First-principles data

Formula & System & Theory & Remark & Initial-state O 1s core-level shift (CLS) from the mean O binding energy in the defect-free film [eV] & Initial-state chemical shift of the O 1s XPS binding energy from the same atom's defect-free value [eV] \\
\hline
amorphous InGaZnO$_{4}$ quenched at 270 K/ps & O atom (bonded to 1 In, 2 Ga and 1 Zn; to 1 In, 1 Ga and 1 Zn without the defect; 2.75 Å from the defect) at an O vacancy holding two H (charge +2; as one H on metal and a hydroxyl; the missing O was bonded to 1 In, 1 Ga and 2 Zn; nearest metals Ga at 1.8 Å, Zn at 2.1 Å, In at 2.3 Å, Zn at 2.5 Å and Zn at 3.3 Å) & r²SCAN & not checked against measurements; a learned potential made the glass; without the cell's charged background, about 0.2 eV higher per unit of positive charge; with the core hole its sign may differ & 0.05 & -0.17 \\
a-In–Ga–Zn–O with cation ratio In:Ga:Zn = 3:1:1 & O atom (bonded to 2 In and 1 Zn; 3.83 Å from the defect) at an O vacancy (charge +2; the missing O was bonded to 4 In; nearest metals In at 2.4 Å, Ga at 2.4 Å, In at 2.6 Å, In at 2.7 Å and In at 2.7 Å) & r²SCAN & not checked against measurements; a learned potential made the glass; the structure isn't a minimum in HSE06; without the cell's charged background, about 0.2 eV higher per unit of positive charge; with the core hole its sign may differ & -0.09 & 0.28 \\